Relaxed structures from a DFT study of the reaction TiCl4* + H* → TiCl3* + HCl* on Si-terminated C54-TiSi2(111) precovered with 17.6 H per nm²

They can include metastable forms and reference structures, such as a clean host or a free molecule. Learned potentials proposed many of the starting structures, and made any amorphous part.

A slab (H24Si48Ti24), relaxed in rev-vdW-DF2 with the first 30 atoms held:
96
Lattice="11.8869 0 0 -3.2621 11.4608 0 0 0 25" pbc="T T F"
Si 0.07 2.651 6
Si 6.014 2.651 6
Si 2.945 6.471 6
Si 8.889 6.471 6
Si -0.123 10.292 6
Si 5.82 10.292 6
Si 3.042 1.896 6.934
Si 8.986 1.896 6.934
Si -0.026 5.716 6.934
Si 5.917 5.716 6.934
Si 2.849 9.536 6.934
Si 8.792 9.536 6.934
Ti 5.072 0.384 7.256
Ti 11.016 0.384 7.256
Ti 2.004 4.204 7.256
Ti 7.947 4.204 7.256
Ti -1.065 8.024 7.256
Ti 4.879 8.024 7.256
Ti -0.968 3.448 8.19
Ti 4.975 3.448 8.19
Ti 1.907 7.269 8.19
Ti 7.85 7.269 8.19
Ti -1.162 11.089 8.19
Ti 4.782 11.089 8.19
Si 1.062 1.936 8.512
Si 7.005 1.936 8.512
Si 3.937 5.757 8.512
Si 9.88 5.757 8.512
Si 0.868 9.577 8.512
Si 6.812 9.577 8.512
Si 4.039 1.215 9.431
Si 9.985 1.172 9.436
Si 0.939 5.03 9.415
Si 6.863 5.006 9.408
Si -2.126 8.841 9.408
Si 3.795 8.833 9.415
Si 8.834 3.424 9.724
Si 2.89 3.452 9.706
Si -0.169 7.273 9.69
Si 2.704 11.078 9.677
Si 8.722 11.09 9.739
Si 5.778 7.308 9.751
Si -0.26 10.335 10.626
Si -0.019 2.634 10.653
Si 2.837 6.5 10.677
Si 8.786 6.464 10.654
Si 5.831 10.358 10.693
Si 5.877 2.675 10.77
Ti 7.896 1.115 10.896
Ti 4.817 4.975 10.932
Ti 2.046 1.21 11.007
Ti -1.081 4.932 10.976
Ti 7.813 8.79 11.041
Ti 1.792 8.83 11.051
Ti 4.942 0.354 11.905
Ti 1.779 4.229 11.934
Ti -1.266 8.002 11.899
Si 3.749 10.381 11.949
Ti 11.023 0.386 11.959
Si 9.732 2.517 12.032
Si 6.684 6.379 12.022
Si 0.765 6.577 12.022
Ti 7.907 4.151 12.056
Ti 4.786 8.007 12.077
Si 3.913 2.846 12.293
H 2.926 8.112 12.329
Si -2.062 10.412 12.289
H 3.32 1.148 12.387
H -0.089 4.356 12.385
H 8.821 8.306 12.484
Si 7.06 1.685 13.203
Si 3.996 5.508 13.233
Si 10.027 5.661 13.244
Si 0.445 9.623 13.199
Si 1.152 1.806 13.281
H 9.067 3.27 13.31
H 6.066 7.161 13.293
Si 6.948 9.618 13.266
H 0.654 11.175 13.438
H -0.394 1.478 13.537
H 6.814 3.253 13.489
H 2.43 5.24 13.507
H 8.426 5.405 13.491
H 5.345 9.299 13.474
H 6.706 11.18 13.476
H 5.609 1.154 13.56
H 1.006 3.368 13.558
H 3.908 7.08 13.564
H -1.921 7.215 13.577
H 4.056 2.776 13.793
H 7.74 1.287 14.48
H -1.298 5.177 14.546
H 1.777 1.396 14.58
H 4.548 5.079 14.559
H 0.796 9.208 14.606
H 7.435 9.19 14.619
